r2SCAN gives the PtSbSe (010) surface (Pmn2_1) (film thickness 5.2 Å) (remark: doubtful) a DOS within ~0.2 eV of EF of 0.470 states/eV per atom.
HISS gives the Hf2PdSi2 (100) surface (C2/m) (film thickness 17.9 Å) a DOS within ~0.2 eV of EF of 0.281 states/eV per atom.
HSE12s predicts that a (11-20) slab of Zr2WVC4 (approx. thickness 8 Å, Ta instead of the outermost Zr) (remark: doubtful: the cells may differ in a second way, such as a distortion that only some of them made, so their differences needn't come from the stated change) has a DOS within ~0.2 eV of EF of 0.230 states/eV per atom.
PBEsol predicts that Mo2Ge3 (C2/m) has a DOS within ~0.2 eV of EF of 0.552 states/eV per atom.
r2SCAN predicts that SmCuSb2 (P4/nmm) has a DOS within ~0.2 eV of EF of 1.168 states/eV per atom, a spin polarisation in the vicinity of the Fermi level of 74.64 % and a maximum spin magnetic moment on a single atom of 5.302 Bohr magnetons.
r²SCAN+D3(BJ) gives the Ti5VRh6 (001) surface (Immm) (film thickness 12.1 Å) a DOS within ~0.2 eV of EF of 0.780 states/eV per atom.
r2SCAN gives a (001) slab of ZrIr2Si (slab thickness of about 10 Å, surface indexed in the ordered cell) a DOS within ~0.2 eV of EF of 0.596 states/eV per atom.
HSEsol predicts that YSc2Pd3 (P4/mmm) has a DOS within ~0.2 eV of EF of 0.506 states/eV per atom.
optPBE-vdW gives the Ti4CuZn (110) surface (P4/mmm) (film thickness 10.3 Å) a DOS within ~0.2 eV of EF of 1.358 states/eV per atom.
MGGAC predicts that a (10-10) slab of PrCd2 (approx. thickness 9 Å, Pb instead of the outermost Cd) has a DOS within ~0.2 eV of EF of 0.807 states/eV per atom, a spin polarisation in the vicinity of the Fermi level of 64.49 % and a maximum spin magnetic moment on a single atom of 2.291 Bohr magnetons.
LDA gives PdIn (P2_13) (remark: doubtful) a DOS within ~0.2 eV of EF of 0.288 states/eV per atom.
HSE06 predicts that Mn3Fe3Ni4 (P4/mmm) has a DOS within ~0.2 eV of EF of 0.366 states/eV per atom, a spin polarisation in the vicinity of the Fermi level of -40.72 % and a maximum spin magnetic moment on a single atom of 3.740 Bohr magnetons.
mBEEF gives ZrVGe (I4/mmm) a DOS within ~0.2 eV of EF of 0.527 states/eV per atom.
PBEsol gives the Mo2Ru3Ni (11-20) surface (P-6m2) (film thickness 8.2 Å) a DOS within ~0.2 eV of EF of 1.162 states/eV per atom, a spin polarisation in the vicinity of the Fermi level of -6.95 % and a maximum spin magnetic moment on a single atom of 0.319 Bohr magnetons.
PBEsol predicts that the Sc2Pd2Ge (110) surface (C2/c) (film thickness 9.5 Å) has a DOS within ~0.2 eV of EF of 0.695 states/eV per atom.
r2SCAN gives α-Sr2VO4 (I4/mmm) a DOS within ~0.2 eV of EF of 0.281 states/eV per atom, a spin polarisation in the vicinity of the Fermi level of 96.90 % and a maximum spin magnetic moment on a single atom of 0.857 Bohr magnetons.
PBEsol predicts that a (010) slab of WIrCo2 (~9 Å slab cut parallel to the {10-10} planes of the hexagonal parent structure) has a DOS within ~0.2 eV of EF of 1.157 states/eV per atom, a spin polarisation in the vicinity of the Fermi level of -2.02 % and a maximum spin magnetic moment on a single atom of 0.427 Bohr magnetons.
WC gives Mg3HfPd4 (P4/mmm) a DOS within ~0.2 eV of EF of 0.505 states/eV per atom.
r2SCAN gives the HfZr2TiN2 (010) surface (Amm2) (film thickness 11.4 Å) a DOS within ~0.2 eV of EF of 0.727 states/eV per atom.
PBEsol gives the (10-10) surface of Sc3Ru3BP2 (P-62m) (5.6 Å film) a DOS within ~0.2 eV of EF of 0.644 states/eV per atom.
HSE06 gives PtNiSb4 (P2/m) a DOS within ~0.2 eV of EF of 0.273 states/eV per atom.
r2SCAN predicts that the (010) surface of Y6BSe3S2 (C2/m) (17.6 Å film) has a DOS within ~0.2 eV of EF of 0.397 states/eV per atom.
r2SCAN predicts that the HfAuAg (110) surface (P4/mmm) (film thickness 9.9 Å) has a DOS within ~0.2 eV of EF of 0.422 states/eV per atom.
vdW-DF3-opt2 gives a two-dimensional crystal of Zr2TiSe6 (P-31m) (N = 2 layers) a DOS within ~0.2 eV of EF of 0.148 states/eV per atom.
MS-PBEl gives the (010) surface of TiV2C2 (Immm) (6.0 Å film) a DOS within ~0.2 eV of EF of 0.664 states/eV per atom.
r2SCAN gives the (100) surface of TiRu4Ge3 (I4/mmm) (6.4 Å film) a DOS within ~0.2 eV of EF of 0.610 states/eV per atom.
PBEsol predicts that the (100) surface of Ta3Mo (C2/m) (4.6 Å film) (remark: doubtful) has a DOS within ~0.2 eV of EF of 1.347 states/eV per atom.
r2SCAN gives the PtSn4-type IrSn4 (010) surface (film thickness 11.5 Å) a DOS within ~0.2 eV of EF of 0.437 states/eV per atom.
PBEsol predicts that the ScRhPtZn (110) surface (F-43m) (film thickness 8.8 Å) has a DOS within ~0.2 eV of EF of 0.439 states/eV per atom.
PBEsol predicts that a (111) film of PdIn2 (about 7 Å thick, with Al for the outermost In) (remark: doubtful) has a DOS within ~0.2 eV of EF of 0.414 states/eV per atom.
r²SCAN+SOC gives MoPAs (C2/m) a DOS within ~0.2 eV of EF of 0.229 states/eV per atom.
PBEsol predicts that Cs2WBr6 (Fm-3m) has a DOS within ~0.2 eV of EF of 1.225 states/eV per atom.